With r2SCAN+U, we obtain for IrNiTeO6 (P-31c) an O-site Vzz of -12.6 ×10²¹ V/m², an O-site field-gradient asymmetry parameter of 0.44, a magnitude of e²qQ/h at the O site of 7.81 MHz and a position of the highest-frequency peak in the oxygen NQR spectrum of 2.26 MHz. With r2SCAN+rVV10, we obtain for TaFr2OCl5 (I4mm) a Fr-site Vzz of -10.5 ×10²¹ V/m², a Fr-site field-gradient asymmetry parameter of 0.93, a Ta-site Vzz of -33.8 ×10²¹ V/m², a Ta-site field-gradient asymmetry parameter of 0.00, a magnitude of e²qQ/h at the Ta site of 2595 MHz and a position of the highest-frequency peak in the tantalum NQR spectrum of 556 MHz. Calculations on RuMnLaGe2 (I-4m2) with r²SCAN yield a La-site Vzz of -6.31 ×10²¹ V/m², a La-site field-gradient asymmetry parameter of 0.00, a magnitude of e²qQ/h at the La site of 31.5 MHz, a position of the highest-frequency peak in the lanthanum NQR spectrum of 6.74 MHz, a Mn-site Vzz of 1.69 ×10²¹ V/m² and a Mn-site field-gradient asymmetry parameter of 0.00. Calculations on NiAuIn2 (P-3m1) with r²SCAN yield a Ni-site Vzz of -3.28 ×10²¹ V/m², a Ni-site field-gradient asymmetry parameter of 0.00, a magnitude of e²qQ/h at the Ni site of 12.8 MHz, a position of the highest-frequency peak in the nickel NQR spectrum of 6.42 MHz, an In-site Vzz of 11.6 ×10²¹ V/m² and an In-site field-gradient asymmetry parameter of 0.00. With r2SCAN+rVV10, we obtain for ordered LaSe0.25S0.75 (Pm-3m) a Se-site Vzz of 0.00 ×10²¹ V/m², a S-site Vzz of 0.05 ×10²¹ V/m², a S-site field-gradient asymmetry parameter of 0.00, a magnitude of e²qQ/h at the S site of 0.082 MHz and a position of the highest-frequency peak in the sulfur NQR spectrum of 0.041 MHz. With r²SCAN, we obtain for Ir6RuV (P4/mmm) a V-site Vzz of -0.54 ×10²¹ V/m², a V-site field-gradient asymmetry parameter of 0.00, a magnitude of e²qQ/h at the V site of 0.685 MHz, a position of the highest-frequency peak in the vanadium NQR spectrum of 0.147 MHz, a Ru-site Vzz of 1.92 ×10²¹ V/m² and a Ru-site field-gradient asymmetry parameter of 0.00. With r2SCAN+rVV10, we obtain for Ba2GeSbAs (P21/m) a Ge-site Vzz of -10.2 ×10²¹ V/m², a Ge-site field-gradient asymmetry parameter of 0.65, a magnitude of e²qQ/h at the Ge site of 48.4 MHz, a position of the highest-frequency peak in the germanium NQR spectrum of 7.78 MHz, a Sb-site Vzz of 27.9 ×10²¹ V/m² and a Sb-site field-gradient asymmetry parameter of 0.89. With r²SCAN, we obtain for Ni2MgCa2 (Immm) a Ca-site Vzz of 2.04 ×10²¹ V/m², a Ca-site field-gradient asymmetry parameter of 0.92, a magnitude of e²qQ/h at the Ca site of 2.01 MHz, a position of the highest-frequency peak in the calcium NQR spectrum of 0.392 MHz, a Mg-site Vzz of 1.97 ×10²¹ V/m² and a Mg-site field-gradient asymmetry parameter of 0.54. With r2SCAN+rVV10, we obtain for ZnTeI (C2/m) a Zn-site Vzz of 3.52 ×10²¹ V/m², a Zn-site field-gradient asymmetry parameter of 0.70, a magnitude of e²qQ/h at the Zn site of 10.4 MHz, a position of the highest-frequency peak in the zinc NQR spectrum of 2.89 MHz, a Te-site Vzz of 64.0 ×10²¹ V/m² and a Te-site field-gradient asymmetry parameter of 0.37. Calculations on InSnO2F (P4mm) with r2SCAN+rVV10 yield an O-site Vzz of -1.79 ×10²¹ V/m², an O-site field-gradient asymmetry parameter of 1, a magnitude of e²qQ/h at the O site of 1.11 MHz, a position of the highest-frequency peak in the oxygen NQR spectrum of 0.293 MHz, a F-site Vzz of 8.84 ×10²¹ V/m² and a F-site field-gradient asymmetry parameter of 0.00. Calculations on Bi2Cu2CeLaSb2 (P4mm) with r2SCAN+rVV10 yield a La-site Vzz of 1.12 ×10²¹ V/m², a La-site field-gradient asymmetry parameter of 0.00, a magnitude of e²qQ/h at the La site of 5.56 MHz, a position of the highest-frequency peak in the lanthanum NQR spectrum of 1.19 MHz, a Cu-site Vzz of -0.43 ×10²¹ V/m² and a Cu-site field-gradient asymmetry parameter of 0.05. With r2SCAN+rVV10, we obtain for HoNaCl4 (P2/c) a Na-site Vzz of -0.38 ×10²¹ V/m², a Na-site field-gradient asymmetry parameter of 0.18, a magnitude of e²qQ/h at the Na site of 0.962 MHz and a position of the highest-frequency peak in the sodium NQR spectrum of 0.483 MHz. With r²SCAN, we obtain for GaMnMg (P21/m) a Mg-site Vzz of -0.44 ×10²¹ V/m², a Mg-site field-gradient asymmetry parameter of 0.35, a magnitude of e²qQ/h at the Mg site of 2.09 MHz, a position of the highest-frequency peak in the magnesium NQR spectrum of 0.614 MHz, a Mn-site Vzz of 2.31 ×10²¹ V/m² and a Mn-site field-gradient asymmetry parameter of 0.56. Calculations on CrNi12Cu3 (P4/mmm) with r²SCAN yield a Cr-site Vzz of 1.03 ×10²¹ V/m², a Cr-site field-gradient asymmetry parameter of 0.00, a magnitude of e²qQ/h at the Cr site of 3.73 MHz and a position of the highest-frequency peak in the chromium NQR spectrum of 1.87 MHz. Calculations on Ga2ZnPtLa (Imm2) with r²SCAN yield a La-site Vzz of 10.2 ×10²¹ V/m², a La-site field-gradient asymmetry parameter of 0.17, a magnitude of e²qQ/h at the La site of 50.7 MHz, a position of the highest-frequency peak in the lanthanum NQR spectrum of 10.8 MHz, a Zn-site Vzz of 3.37 ×10²¹ V/m² and a Zn-site field-gradient asymmetry parameter of 0.24. Calculations on NaKPo5 (Cm) with r2SCAN+rVV10 yield a K-site Vzz of 0.59 ×10²¹ V/m², a K-site field-gradient asymmetry parameter of 0.91, a magnitude of e²qQ/h at the K site of 0.865 MHz, a position of the highest-frequency peak in the potassium NQR spectrum of 0.489 MHz, a Na-site Vzz of 0.30 ×10²¹ V/m² and a Na-site field-gradient asymmetry parameter of 0.62.